Calculated properties

WC predicts that In4AlSb5 (I-4m2) (remark: doubtful: it includes the strain energy of another functional's geometry) has a heat of formation of -0.1 eV/atom.
DFT-LDA predicts that Mn₆Zn₂CN (Fm3̄m, No. 225) has a total magnetic moment per atom of 0.7 μ_B/atom.
PET-OMat-S+D3(BJ) (machine-learned potential) gives AsSeI (P3m1, No. 156) an incompressibility of 25 GPa.
vdW-DF2 predicts that strontium digermanide (I4₁/amd, No. 141) (remark: without LO-TO splitting) has a top zone-centre optical mode of 185 1/cm.
PET-OMat-S (machine-learned potential) gives Fe₅Ru (Cmmm, No. 65) a heat of formation of 0.1 eV/atom.
HSE gives LaZrPd₂Sb₂ (P3̄m1, No. 164) a density of states N(E) averaged over approximately E_F ± 0.2 eV of 0.374 states/eV per atom.
TM predicts that RaAsH (R3m, No. 160) has an average volume per atom of 28 Å³ per atom.
r2SCAN+D4 predicts that Cu₃AsSe₄ (P4̄3m, No. 215) has an average volume per atom of 21 Å³ per atom.